First-principles data

formula; space group; method; remark; highest phonon wavenumber at q = 0 (without LO–TO splitting) [cm^-1]
intermetallic Zr2Co2NiIr; C2/m; hybrid DFT (HSE06); without LO-TO splitting; 324